Simulation summary

With r²SCAN+rVV10, we obtain for orthorhombic AgInSnSe4 in Imma a m*_h,b of 0.60 mₑ, a hole effective mass along the a axis of 0.71 mₑ and a m_h* (∥ c) of 0.85 mₑ.
With r²SCAN, we obtain for orthorhombic Pd2PtZn4 in Cmmm an average Bader volume per Pd atom of 17.4 Å³, an average Bader volume per Pt atom of 20.7 Å³ and an average Bader volume per Zn atom of 12.9 Å³.
With r²SCAN, we obtain for rhombohedral UNH in R-3m a DOS at E_F of 0.44 per eV per atom.
Calculations on hexagonal Sc3CoAl3Ge2 in P-62m with r²SCAN yield an unscreened Drude plasma frequency ħω_p of 2.85 eV, a minimum Drude plasma frequency over polarization directions of 2.73 eV, a lowest volume plasmon energy E_p of 16.27 eV, a solar absorptance of an opaque sample of 50 %, a luminous transmittance of a 10 nm thick film of 21 % and a width of the hyperbolic region of 0.00 eV.